{"formula": "Hf7Si", "sg": "P21/m, #11", "xc": "r2SCAN meta-GGA", "density [g/cm³]": 12.56, "energy above competing phases [meV/atom]": 60, "cohesive energy [eV/atom]": 6.39, "states at Fermi level [per eV per atom]": 0.50}
{"formula": "CoNi2Ge2", "sg": "Pmma, #51", "xc": "r2SCAN meta-GGA", "energy of formation [eV per atom]": -0.19}